Relaxed structures from a DFT study of interstitial Na at the perfect screw dislocation in ZnTe (F-43m)

They can include metastable forms and reference structures, such as a clean host or a free molecule. Learned potentials proposed many of the starting structures, and made any amorphous part.

The defect in the dipole's cell (NaTe288Zn288, charge +2, net moment 1 μB), relaxed in r2SCAN:
577
Lattice="22.9788 -21.1906 2.1604 22.2197 21.1906 -2.162 0 0 17.2967" pbc="T T T"
Zn 32.433 11.094 -0.959
Te 14.888 10.078 -0.901
Zn 29.893 7.618 -0.755
Te 29.92 10.247 -0.771
Te 17.39 13.603 -0.767
Zn 17.39 10.948 -0.737
Zn 27.396 14.607 -0.663
Te 19.928 6.557 -0.588
Te 27.421 6.687 -0.583
Te 22.413 10.128 -0.626
Zn 24.898 11.048 -0.636
Te 24.904 13.694 -0.595
Zn 19.886 14.495 -0.618
Zn 22.407 7.482 -0.547
Te 19.859 17.145 -0.49
Zn 19.946 3.912 -0.395
Zn 22.342 18.067 -0.415
Te 22.238 20.711 -0.111
Zn 17.657 0.365 0.048
Zn 25.077 0.467 0.014
Te 30.031 -0.413 0.055
Te 15.214 -0.561 0.151
Zn 22.725 -3.121 0.331
Te 6.099 3.157 0.346
Te 27.777 -3.941 0.431
Zn 30.28 -3.086 0.521
Zn 15.243 -3.174 0.567
Zn 38.715 3.869 0.617
Zn 8.551 4.098 0.64
Te 32.833 -7.49 0.838
Te 38.052 -0.584 0.804
Te 8.588 6.722 0.761
Zn 12.752 -6.654 0.989
Te 12.751 -4.027 0.984
Te 11.113 10.143 1.008
Zn 35.352 -6.694 1.112
Te 35.38 -4.034 1.076
Te 36.136 3.105 1.079
Zn 11.123 7.486 1.117
Zn 33.695 7.572 1.137
Zn 37.893 -3.18 1.242
Zn 35.73 0.493 1.152
Te 33.701 10.203 1.17
Zn 13.63 10.965 1.228
Te 10.223 -7.457 1.282
Te 13.68 2.94 1.402
Te 16.156 6.522 1.426
Te 31.172 6.757 1.385
Te 18.655 10.071 1.435
Zn 28.654 11.113 1.411
Zn 16.112 14.48 1.362
Zn 31.092 4.148 1.457
Zn 18.65 7.419 1.544
Te 26.167 10.194 1.519
Zn 21.144 10.985 1.526
Te 21.147 13.635 1.542
Te 28.671 13.754 1.473
Zn 7.67 -3.073 1.552
Zn 16.165 3.858 1.62
Te 23.678 6.621 1.626
Zn 26.151 7.553 1.577
Zn 23.636 14.55 1.575
Te 5.159 -3.935 1.659
Te 23.612 17.199 1.72
Te 21.23 3.04 1.801
Te 28.68 3.163 1.753
Zn 23.689 3.981 1.805
Zn 40.299 0.399 1.885
Te 7.425 -0.408 1.97
Zn 2.478 0.468 2.073
Te 18.917 -0.524 2.235
Te 26.356 -0.432 2.209
Zn 13.82 0.31 2.208
Zn 21.366 0.408 2.168
Zn 28.779 0.553 2.181
Zn 9.689 0.694 2.448
Te 21.6 -18.152 2.487
Zn 24.077 -17.207 2.461
Te 24.004 -3.991 2.516
Zn 18.982 -3.163 2.535
Zn 4.827 4.036 2.521
Te 24.053 -14.566 2.645
Zn 26.483 -3.077 2.552
Zn 19.02 -13.765 2.737
Zn 26.542 -13.647 2.699
Zn 21.523 -10.202 2.732
Te 21.531 -7.554 2.698
Zn 24.018 -6.641 2.677
Te 16.507 -4.069 2.719
Te 40.023 2.961 2.677
Te 19.028 -11.116 2.819
Te 26.552 -10.999 2.753
Te 29.069 -7.442 2.798
Zn 16.517 -6.704 2.838
Te 31.626 -3.895 2.766
Te 9.86 3.255 2.832
Te 16.508 -14.666 2.903
Zn 29.048 -10.098 2.878
Zn 31.583 -6.581 2.957
Zn 14.01 -10.189 3.071
Te 14.012 -7.554 3.116
Zn 34.164 -3.152 3.225
Zn 11.511 -3.08 3.177
Te 36.595 -7.567 3.317
Zn 34.955 4.067 3.282
Te 12.386 6.576 3.334
Te 34.959 6.685 3.268
Te 11.648 -0.489 3.45
Te 34.549 -0.468 3.392
Te 14.887 10.077 3.421
Zn 32.433 11.095 3.366
Zn 8.962 -6.554 3.486
Zn 12.435 3.921 3.453
Zn 14.902 7.421 3.548
Te 17.391 13.601 3.528
Te 39.063 -4.018 3.556
Te 8.978 -3.903 3.644
Te 32.411 3.297 3.597
Zn 29.892 7.618 3.564
Te 29.919 10.246 3.552
Zn 17.391 10.946 3.567
Na 38.094 -0.884 3.711
Te 19.927 6.557 3.727
Te 27.421 6.686 3.739
Te 22.411 10.128 3.692
Zn 24.897 11.049 3.685
Te 24.904 13.695 3.723
Zn 19.884 14.504 3.696
Zn 27.396 14.606 3.658
Zn 41.575 -3.164 3.832
Zn 32.321 0.747 3.836
Te 17.473 2.988 3.845
Zn 22.405 7.482 3.773
Te 19.862 17.156 3.818
Zn 3.878 -3.073 3.855
Zn 19.945 3.912 3.924
Zn 27.404 4.055 3.897
Zn 22.348 18.071 3.898
Te 24.96 3.098 3.989
Te 41.44 -0.511 4.13
Te 3.733 -0.43 4.19
Zn 43.944 0.426 4.224
Zn 6.169 0.542 4.183
Te 22.226 20.714 4.187
Zn 25.074 0.467 4.325
Te 22.63 -0.481 4.357
Te 30.098 -0.407 4.385
Zn 17.656 0.364 4.371
Te 15.214 -0.562 4.475
Te 25.337 -18.091 4.599
Zn 20.305 -17.279 4.692
Te 20.25 -4.039 4.708
Zn 22.725 -3.121 4.652
Te 6.094 3.154 4.669
Zn 22.783 -13.71 4.82
Te 27.783 -3.936 4.754
Te 20.287 -14.634 4.872
Te 27.802 -14.516 4.862
Te 22.789 -11.063 4.889
Zn 25.281 -10.148 4.906
Te 25.293 -7.496 4.853
Zn 20.268 -6.682 4.857
Zn 27.785 -6.597 4.932
Zn 15.243 -3.175 4.89
Zn 30.287 -3.087 4.852
Zn 17.779 -10.224 5
Te 17.779 -7.584 4.988
Zn 38.744 3.868 4.958
Zn 8.547 4.094 4.964
Zn 15.274 -13.728 5.112
Zn 30.291 -13.617 5.059
Te 30.305 -10.974 5.065
Te 8.584 6.717 5.085
Te 15.272 -11.09 5.2
Te 32.825 -7.497 5.171
Zn 32.823 -10.161 5.29
Zn 12.752 -6.655 5.314
Te 12.751 -4.028 5.308
Te 11.109 10.132 5.333
Te 35.369 -4.051 5.444
Te 36.165 3.087 5.404
Zn 11.119 7.477 5.442
Zn 35.344 -6.71 5.464
Zn 33.693 7.573 5.464
Te 33.7 10.204 5.496
Te 10.223 -7.457 5.607
Zn 35.763 0.491 5.642
Zn 13.627 10.947 5.557
Te 13.679 2.937 5.725
Te 16.155 6.518 5.748
Te 31.169 6.759 5.704
Te 18.655 10.063 5.744
Zn 28.652 11.114 5.732
Zn 16.16 14.378 5.716
Zn 37.886 -3.255 5.839
Zn 31.089 4.151 5.78
Te 26.165 10.194 5.841
Zn 21.141 10.982 5.844
Te 28.669 13.755 5.795
Zn 7.671 -3.074 5.873
Zn 16.164 3.855 5.943
Te 23.676 6.621 5.947
Zn 18.65 7.412 5.86
Zn 26.149 7.553 5.899
Te 21.148 13.633 5.853
Zn 23.636 14.551 5.893
Te 5.159 -3.935 5.977
Te 23.617 17.201 6.034
Te 21.228 3.039 6.122
Te 28.676 3.162 6.072
Zn 23.687 3.98 6.125
Te 7.426 -0.409 6.285
Zn 40.249 0.358 6.414
Zn 2.469 0.468 6.38
Te 26.345 -0.435 6.516
Zn 13.819 0.308 6.532
Zn 21.366 0.408 6.487
Zn 28.765 0.55 6.48
Te 37.869 -0.721 6.614
Te 18.916 -0.525 6.557
Te 21.58 -18.146 6.816
Zn 24.068 -17.215 6.786
Te 24.001 -3.992 6.838
Zn 9.69 0.691 6.765
Zn 4.824 4.034 6.845
Zn 18.981 -3.163 6.858
Zn 26.479 -3.079 6.872
Te 24.047 -14.572 6.97
Zn 26.536 -13.653 7.023
Te 21.529 -7.554 7.021
Zn 24.017 -6.642 7
Te 16.506 -4.07 7.043
Te 40.04 2.964 7.022
Zn 19.025 -13.765 7.065
Te 19.029 -11.116 7.144
Te 26.547 -11.005 7.077
Zn 21.523 -10.203 7.057
Te 29.059 -7.45 7.125
Te 31.599 -3.909 7.098
Te 16.514 -14.669 7.229
Zn 29.042 -10.105 7.203
Zn 16.516 -6.705 7.162
Te 9.858 3.251 7.154
Zn 31.57 -6.591 7.288
Zn 14.01 -10.19 7.397
Te 14.012 -7.555 7.441
Zn 11.51 -3.081 7.501
Te 36.61 -7.592 7.649
Zn 34.124 -3.141 7.568
Zn 34.959 4.05 7.614
Te 34.957 6.672 7.589
Te 34.343 -0.455 7.736
Te 12.384 6.567 7.659
Te 14.889 10.058 7.748
Zn 32.43 11.097 7.691
Zn 8.96 -6.554 7.809
Te 11.647 -0.49 7.774
Zn 12.433 3.914 7.777
Te 39.174 -4.184 7.947
Te 32.392 3.321 7.928
Zn 14.9 7.407 7.874
Zn 29.889 7.619 7.885
Te 29.916 10.248 7.874
Zn 17.407 10.886 7.904
Te 17.429 13.521 7.875
Te 8.977 -3.902 7.966
Te 19.925 6.555 8.05
Te 22.409 10.127 8.013
Zn 24.895 11.049 8.007
Te 24.903 13.696 8.044
Zn 19.902 14.476 8.026
Zn 27.395 14.608 7.981
Te 27.418 6.686 8.061
Zn 22.404 7.481 8.095
Zn 41.622 -3.184 8.178
Zn 3.882 -3.072 8.174
Zn 32.167 0.784 8.178
Te 17.472 2.986 8.168
Zn 19.945 3.91 8.246
Zn 27.4 4.054 8.22
Te 19.905 17.123 8.154
Zn 22.375 18.064 8.227
Te 24.956 3.098 8.311
Te 41.557 -0.542 8.505
Te 3.737 -0.428 8.497
Zn 6.173 0.542 8.498
Te 22.289 20.707 8.517
Zn 44.002 0.413 8.567
Zn 25.072 0.466 8.642
Te 22.626 -0.481 8.678
Te 29.992 -0.42 8.719
Zn 17.656 0.363 8.694
Te 15.214 -0.563 8.798
Te 25.332 -18.092 8.922
Zn 20.308 -17.276 9.034
Te 20.248 -4.04 9.032
Zn 22.722 -3.121 8.975
Te 6.094 3.153 8.991
Zn 22.783 -13.71 9.147
Te 27.764 -3.945 9.08
Te 20.289 -14.632 9.203
Te 27.799 -14.518 9.186
Te 22.787 -11.064 9.214
Zn 25.278 -10.151 9.231
Te 25.285 -7.501 9.178
Zn 20.266 -6.684 9.181
Zn 15.242 -3.176 9.214
Zn 30.264 -3.093 9.181
Zn 17.777 -10.226 9.325
Te 17.777 -7.586 9.312
Zn 27.776 -6.604 9.258
Zn 38.745 3.854 9.279
Zn 8.547 4.093 9.286
Zn 15.274 -13.736 9.442
Zn 30.289 -13.619 9.383
Te 30.303 -10.977 9.389
Te 8.583 6.716 9.409
Te 15.271 -11.096 9.524
Te 32.828 -7.502 9.493
Zn 32.822 -10.163 9.613
Zn 12.75 -6.655 9.638
Te 12.75 -4.029 9.633
Te 35.378 -4.051 9.749
Te 36.168 3.065 9.724
Te 11.109 10.129 9.656
Zn 35.348 -6.707 9.779
Zn 11.118 7.475 9.766
Zn 33.692 7.571 9.784
Te 33.699 10.203 9.818
Te 10.22 -7.455 9.932
Zn 35.739 0.459 9.851
Zn 13.628 10.944 9.876
Te 31.163 6.773 10.031
Zn 16.171 14.354 10.018
Zn 37.917 -3.288 10.067
Te 13.68 2.935 10.05
Zn 31.076 4.168 10.11
Te 16.157 6.512 10.075
Te 18.665 10.04 10.089
Zn 28.649 11.116 10.057
Te 28.665 13.757 10.121
Zn 7.673 -3.072 10.196
Zn 18.656 7.395 10.194
Zn 26.147 7.554 10.223
Te 26.162 10.195 10.165
Zn 21.148 10.97 10.174
Te 21.161 13.619 10.188
Zn 23.645 14.545 10.223
Te 5.161 -3.933 10.298
Zn 16.166 3.851 10.269
Te 23.674 6.621 10.272
Te 21.226 3.041 10.448
Te 28.665 3.168 10.399
Te 23.634 17.194 10.367
Zn 23.686 3.98 10.45
Te 37.945 -0.725 10.612
Te 7.431 -0.406 10.603
Zn 40.334 0.362 10.713
Zn 2.514 0.472 10.705
Zn 21.366 0.409 10.812
Zn 28.722 0.557 10.823
Te 18.916 -0.524 10.881
Te 26.313 -0.437 10.851
Zn 13.821 0.306 10.857
Te 21.595 -18.152 11.147
Zn 24.073 -17.212 11.116
Zn 9.696 0.693 11.083
Te 23.993 -3.995 11.164
Zn 18.981 -3.163 11.182
Zn 26.469 -3.081 11.2
Zn 4.831 4.038 11.171
Te 24.05 -14.57 11.296
Zn 26.538 -13.651 11.349
Te 21.526 -7.556 11.346
Zn 24.012 -6.645 11.325
Zn 19.021 -13.767 11.394
Te 26.547 -11.004 11.401
Zn 21.521 -10.205 11.382
Te 29.058 -7.451 11.447
Te 16.506 -4.07 11.367
Te 31.599 -3.91 11.414
Te 40.041 2.956 11.351
Te 19.027 -11.118 11.47
Zn 29.042 -10.105 11.527
Zn 16.516 -6.705 11.487
Te 9.861 3.254 11.477
Te 16.513 -14.678 11.558
Zn 31.569 -6.59 11.605
Zn 14.01 -10.192 11.72
Te 14.011 -7.556 11.764
Zn 11.509 -3.081 11.826
Zn 34.129 -3.138 11.869
Zn 34.956 4.046 11.921
Te 34.955 6.669 11.907
Te 36.613 -7.597 11.964
Te 34.337 -0.454 11.992
Te 12.385 6.57 11.983
Zn 32.43 11.097 12.013
Zn 8.957 -6.551 12.135
Te 11.649 -0.49 12.098
Zn 12.435 3.917 12.101
Te 14.89 10.062 12.072
Te 39.187 -4.217 12.209
Te 32.388 3.321 12.243
Zn 14.901 7.411 12.198
Zn 29.885 7.626 12.214
Te 29.915 10.253 12.199
Zn 17.406 10.893 12.233
Te 17.428 13.529 12.2
Te 8.974 -3.899 12.293
Te 22.411 10.125 12.347
Zn 24.896 11.048 12.337
Zn 19.904 14.473 12.35
Zn 27.394 14.607 12.311
Zn 32.164 0.779 12.446
Te 19.927 6.555 12.387
Te 27.416 6.69 12.387
Zn 22.407 7.479 12.425
Te 24.903 13.695 12.378
Zn 41.624 -3.199 12.479
Zn 3.894 -3.072 12.502
Te 17.474 2.987 12.496
Zn 27.395 4.058 12.547
Te 19.908 17.12 12.468
Zn 22.379 18.061 12.55
Te 24.953 3.099 12.638
Zn 19.947 3.91 12.578
Te 41.613 -0.557 12.807
Te 3.763 -0.427 12.827
Zn 6.194 0.545 12.824
Te 22.313 20.706 12.835
Zn 44.044 0.41 12.874
Te 22.618 -0.482 13.008
Te 29.995 -0.417 13.035
Zn 17.659 0.364 13.02
Zn 25.06 0.468 12.979
Te 15.216 -0.562 13.124
Te 25.344 -18.09 13.249
Zn 22.72 -3.122 13.303
Te 6.103 3.156 13.316
Zn 20.31 -17.281 13.358
Te 20.246 -4.041 13.358
Te 27.765 -3.944 13.403
Te 20.29 -14.635 13.528
Te 27.803 -14.514 13.512
Zn 22.783 -13.711 13.472
Te 22.787 -11.064 13.539
Te 25.285 -7.5 13.502
Zn 20.265 -6.684 13.507
Zn 15.243 -3.175 13.539
Zn 30.265 -3.091 13.494
Zn 25.278 -10.151 13.555
Te 17.776 -7.586 13.637
Zn 27.777 -6.603 13.58
Zn 38.73 3.85 13.6
Zn 8.554 4.098 13.611
Zn 30.292 -13.617 13.707
Te 30.304 -10.976 13.713
Zn 17.776 -10.227 13.65
Te 8.588 6.721 13.733
Zn 15.271 -13.737 13.763
Te 15.27 -11.096 13.848
Te 32.827 -7.502 13.811
Zn 32.823 -10.162 13.935
Zn 12.75 -6.654 13.961
Te 12.75 -4.028 13.956
Te 11.112 10.137 13.979
Zn 35.347 -6.711 14.089
Te 35.371 -4.056 14.054
Te 37.989 -0.682 14.083
Zn 35.667 0.476 14.133
Te 36.144 3.078 14.051
Zn 11.122 7.482 14.09
Zn 33.692 7.572 14.102
Te 33.699 10.204 14.139
Zn 13.63 10.956 14.198
Te 10.22 -7.454 14.254
Zn 37.908 -3.288 14.292
Zn 16.157 14.409 14.317
Te 13.68 2.939 14.375
Zn 31.077 4.166 14.426
Te 16.157 6.519 14.401
Te 31.164 6.771 14.354
Te 18.657 10.062 14.427
Zn 28.653 11.115 14.385
Te 28.669 13.756 14.447
Zn 7.67 -3.071 14.526
Zn 18.652 7.412 14.525
Te 26.166 10.194 14.493
Zn 21.145 10.978 14.503
Te 21.15 13.628 14.523
Te 5.159 -3.933 14.634
Zn 16.166 3.856 14.594
Te 23.677 6.621 14.601
Zn 26.15 7.553 14.551
Zn 23.637 14.548 14.553
Te 28.668 3.167 14.722
Te 23.616 17.197 14.704
Te 21.229 3.04 14.777
Zn 23.689 3.98 14.78
Te 7.426 -0.406 14.942
Zn 40.265 0.347 14.981
Zn 2.533 0.475 15.029
Zn 21.367 0.409 15.144
Zn 28.736 0.557 15.147
Te 18.917 -0.524 15.209
Te 26.324 -0.436 15.178
Zn 13.821 0.31 15.181
Zn 24.076 -17.212 15.44
Zn 9.691 0.694 15.421
Te 21.601 -18.158 15.469
Te 23.997 -3.994 15.489
Zn 18.981 -3.162 15.508
Zn 26.475 -3.08 15.525
Zn 4.837 4.042 15.494
Te 24.052 -14.569 15.62
Zn 24.014 -6.644 15.65
Zn 19.018 -13.769 15.716
Zn 26.54 -13.649 15.673
Te 26.549 -11.002 15.726
Zn 21.521 -10.205 15.706
Te 21.527 -7.556 15.671
Te 16.506 -4.069 15.692
Te 31.604 -3.906 15.731
Te 40.017 2.94 15.671
Te 19.026 -11.119 15.794
Te 29.062 -7.447 15.77
Zn 16.516 -6.704 15.811
Te 9.861 3.256 15.804
Te 16.509 -14.679 15.88
Zn 29.045 -10.102 15.851
Zn 31.574 -6.587 15.925
Zn 14.009 -10.189 16.042
Te 14.011 -7.554 16.088
Zn 11.51 -3.08 16.15
Zn 34.134 -3.139 16.176
Zn 34.947 4.065 16.239
Te 34.954 6.684 16.232
Te 36.612 -7.583 16.282
Te 34.394 -0.458 16.303
Te 12.387 6.577 16.307
Te 11.65 -0.489 16.422
Zn 12.436 3.921 16.426
Zn 8.96 -6.553 16.459
Te 39.163 -4.15 16.473
Zn 14.903 7.422 16.522
Te 8.977 -3.901 16.618
Te 32.391 3.316 16.56
Zn 32.206 0.769 16.734
Zn 41.623 -3.195 16.782
Zn 3.88 -3.071 16.833
Te 17.473 2.989 16.82
Zn 27.404 4.055 16.874
Te 24.961 3.098 16.965
Te 41.625 -0.545 17.059
Te 3.74 -0.428 17.172
Zn 44.06 0.422 17.172
Zn 6.175 0.544 17.161
Te 22.631 -0.48 17.336
Te 25.35 -18.088 17.571
Zn 20.294 -17.295 17.672
Te 20.25 -4.039 17.682
Te 20.285 -14.645 17.848
Te 27.807 -14.51 17.835
Zn 22.778 -13.714 17.793
Te 25.29 -7.499 17.826
Zn 20.267 -6.682 17.831
Te 22.786 -11.066 17.862
Zn 25.279 -10.15 17.879
Zn 27.782 -6.6 17.905
Zn 30.296 -13.612 18.031
Te 30.309 -10.969 18.037
Zn 17.777 -10.224 17.972
Te 17.778 -7.583 17.961
Zn 15.27 -13.729 18.081
Te 15.27 -11.09 18.17
Zn 32.828 -10.153 18.259
